First-principles data

* Mn5 Ta4 V1(101) surface (P4/mmm), 11.7 Å thick layer: r2SCAN+rVV10 density of states within about 0.2 eV of the Fermi level 0.508 states/eV per atom
* tetragonal Cs₂AgF₄(100) surface, 11.1 Å thick layer: r2SCAN+SOC density of states within about 0.2 eV of the Fermi level 0.398 states/eV per atom